DFT results

We ran HSE06 + spin-orbit coupling on mobile electrons in Ag2CdSiTe3S (Cm) and found that its Seebeck coefficient at 900 K and a carrier concentration of 1e+18 cm⁻³ is -439 μV K⁻¹, its Seebeck coefficient at 900 K and a carrier concentration of 1e+19 cm⁻³ is -255 μV K⁻¹ and its Seebeck coefficient at 900 K and a carrier concentration of 1e+20 cm⁻³ is -135 μV K⁻¹.
We ran DFT-HSE06 on the B 1s core level of calcite-type FeBO3 (R-3c) and found that its binding energy relative to the valence band maximum is 188.06 eV.